Calculated properties

Task: estimate the transition-state theory on rev-vdW-DF2//r2SCAN+rVV10 result for the etch step *Hf + *OH + HF(g) + H2O(g) → *Hf-F + H2O(g) + H2O(g) (HF turning OH into H2O, with H2O as the proton's relay) on a-HfO2 with 6.7 OH/nm² (A = 1.19 nm² per surface cell) (remark: not checked against measurements; one patch of a glass that a learned potential made; the barrier may be largely the molecule's release from another site; the products lie above the transition state).
Answer: log10 of the rate constant of crossing the barrier in s⁻¹ (from the adsorbed state, 25 °C) 7.3, log10 of the rate constant of crossing the barrier in s⁻¹ (from the adsorbed state, 250 °C) 9.6 and log10 of the rate constant of crossing the barrier in s⁻¹ (from the adsorbed state, 600 °C) 10.8

Q: What does RPBE//r2SCAN+rVV10 give for the reaction Ga* + TiF4(g) → [1 Ti in Ga's place, with 1 F adsorbed]* + GaF3(g) at a top Ga atom (originally bonded to 3 O) on bare β-Ga2O3(010) (1.37 nm² cell) (remark: not checked against measurements; the surface is metastable, as it has a lower form)?
A: The reaction energy of the conversion is 0.28 eV.

Q: What does r2SCAN meta-GGA give for symmetric [1-210] tilt GB on the (30-32) plane in hcp Os (remark: not checked against measurements)?
A: The work of separation to the crystal's plain, relaxed faces is 5.56 J/m² and the work of cleaving the perfect crystal on the boundary's planes is 7.65 J/m².

Task: estimate the B2GP-PLYP-D3(BJ)//ωB97X-D3(BJ) result for the gas-phase ion-pair formation e⁻ + AlCl2(dmae) → AlCl2⁻ + dmae⁺ (rearranged) + e⁻ (dmae: 2-dimethylaminoethoxo) (remark: not checked against measurements).
Answer: thermochemical threshold energy at 0 K 8.74 eV

Task: estimate the LAK ΔSCF on r2SCAN geometries result for an O atom (neighbours Ga at 1.78 Å (which has 4 O), Zn at 1.89 Å (4 O), Zn at 1.96 Å (6 O); 3.32 Å from the defect) at an O vacancy (charge +2; the missing O was bonded to 1 Ga and 2 Zn; nearest metals Ga at 2.0 Å, Ga at 3.0 Å, Zn at 3.0 Å, Zn at 3.0 Å and Ga at 3.1 Å) in amorphous phase of InGaZnO4 (270 K/ps quench) (remark: not checked against measurements; a learned potential made the glass; includes a lasting rearrangement of the glass; without the cell's charged background, about 0.2 eV higher per unit of positive charge).
Answer: core-level O 1s binding-energy shift (relative to its element's mean in the defect-free film) 0.50 eV

Q: What does r2SCAN-D4//ωB97X-D3(BJ) give for the gas-phase dissociative ionization e⁻ + MeOCH2CH2OMe → CH3OCH2CH2OCH2⁺ (rearranged) + H + 2 e⁻ (parent molecule: 1,2-dimethoxyethane)?
A: The thermochemical threshold energy at 0 K is 10.17 eV.

Task: estimate the r2SCAN ΔSCF on r2SCAN+rVV10 geometries result for an N atom (bonded to 2 C and Si) of intact adsorbed SiH(NMe2)3 on bare, unpassivated (100) TiN (coverage = 0.86/nm2) (remark: its lab check passed, but had no case like this).
Answer: initial-state part of the N 1s shift (relative to the substrate's own line) 0.33 eV

Task: estimate the PBEsol on HSE06 geometries result for a C interstitial (C_{i}) in α-alumina (charge +1, spin 1/2, about C1 symmetry, nucleus: O with 1 C at 1.37 Å and 3 Al at 1.85 to 2.02 Å, 1.37 Å from the atom with the most spin) (remark: this charge is never the stable one).
Answer: isotropic ¹⁷O hyperfine coupling a -0.36 MHz, axial ¹⁷O hyperfine coupling b (A∥ = a + 2b) -13.7 MHz, quadrupole coupling eQVzz/h of ¹⁷O -5.43 MHz and net spin on the atom (in its Voronoi cell) 0.075 electrons

Task: estimate the HSE06 hybrid DFT result for a vacancy of Si next to interstitial H in 3C-SiC [F-43m] (3C polytype, charge 0, spin 3/2, about C3v symmetry, nucleus: C with 3 Si at 1.85 Å, with the most spin, mean of 3 alike) (remark: a state with opposed spins is lower; not HSE06's ground state).
Answer: principal ¹³C hyperfine value (smallest in size) 11.9 MHz, principal ¹³C hyperfine value (middle in size) 12.1 MHz, principal ¹³C hyperfine value (largest in size) 76.2 MHz and core-polarization part of the isotropic ¹³C hyperfine coupling -24.6 MHz

Q: What does r2SCAN+rVV10//rev-vdW-DF2 give for the reaction Ru(PF2)2(PF3)* → Ru(PF2)2* + PF3* on Ru(0001) (remark: the same calculation in rev-vdW-DF2 missed its lab check; a ligand is bound by another atom than usual)?
A: The activation barrier from the adsorbed reactant is 0.54 eV.

Q: What does r2SCAN ΔSCF on r2SCAN+rVV10 geometries give for a Hf atom (bonded to 4 Cl, and to F of the surface) of intact adsorbed HfCl4 on amorphous SiO2 with a surface fluorine density of 4.1 nm⁻² (coverage = 0.69/nm2) (remark: not checked against measurements; one small patch, and a learned potential made the glass; the surface is metastable, as it has a lower form; less sure for a transition metal in a compound)?
A: The core-level Hf 4f7/2 binding-energy shift (relative to Hf bonded to 4 Cl in gaseous HfCl4) is -0.63 eV, the initial-state part of the Hf 4f7/2 shift (relative to Hf bonded to 4 Cl in gaseous HfCl4) is 0.06 eV and the final-state (screening) part of the Hf 4f7/2 shift (relative to Hf bonded to 4 Cl in gaseous HfCl4) is -0.69 eV.

Q: What does r2SCAN meta-GGA give for diffusion of iron atoms along the Σ9 coincidence-site-lattice symmetric tilt boundary (221)[1-10] in fcc copper (remark: this method missed its lab check)?
A: The segregation energy from its most stable site in bulk Cu (negative if bound) is -0.05 eV.

Q: What does r2SCAN+rVV10 give for the 180° domain wall on the (10-10) plane in wurtzite BN (IDB* model of the zigzag inversion domain boundary, ε_11 = ε_22 = -2% (3 = polar axis)) (remark: not checked against measurements; the path didn't fully converge)?
A: The barrier for the whole wall to move one step is 1675.4 mJ/m² and the field that removes the barrier for the whole wall to move at 0 K is 66 MV/cm.

Q: What does r2SCAN+rVV10//rev-vdW-DF2 give for Al(CH3)F adsorbed on Al/Rh-terminated RhAl(110) (remark: the same calculation in rev-vdW-DF2 missed its lab check)?
A: The formation energy (against Al(s), CH4(g), HF(g) and H2(g)) is -2.60 eV.

Task: estimate the DFT (PBEsol) result for wurtzite Zn0.67Mg0.33O with uncompensated vacancies on 2.08% of the O sites (stress-free, one quasi-random Zn32Mg16O47 cell) (remark: the same calculation in r2SCAN+rVV10 missed its lab check).
Answer: optical permittivity perpendicular to c 4.19 and optical permittivity along c 4.28

Q: What does rev-vdW-DF2 give for CoCp2 adsorbed on Al/Co-terminated CoAl(110) (remark: this method missed its lab check; the program warned about an electronic state)?
A: The adsorption energy (negative if bound) is -1.36 eV and the formation energy (against Co(s), CH4(g) and H2(g)) is 11.03 eV.